Computed values

r²SCAN+rVV10 run on Si0.5Ge0.5(100)-(2×1), with one Cl on each dimer atom, etch step H(g) → H (on the site's neighbour Si), with the surface's Ge-Si parted (the first reaction of H• near the Ge-Si back bond of (*Si)2(*SiCl)GeCl), near the site: one Si that starts bonded to Si at 2.34, Ge at 2.39, Ge at 2.40 and Ge at 2.40 Å, 1.22 nm² cell (remark: one random arrangement of the alloy; the saddle may be that of another motion) finished: μ_⊥(TS) − μ_⊥(initial surface) per cell, positive toward the vacuum = -0.01 e Å, TS Hirshfeld charge (reacting Si atom) = 0.00 e, TS Hirshfeld charge (reacting H atom) = -0.03 e
r²SCAN+rVV10 run on hydroxylated α-cristobalite SiO2(101) (4.9 OH/nm², single silanols), etch step (*CH2)SiF(CH3)2 + HF(g) + NH3(g) → *CH3 + NH3(g) + SiF2(CH3)2(g) (HF breaking the last Si-C back bond, with NH3 as the proton's relay), periodic slab with a lateral area of 1.63 nm² finished: Δμ_⊥ per cell (outward positive, post-step minus pre-step surface, any gas product gone) = -0.20 e Å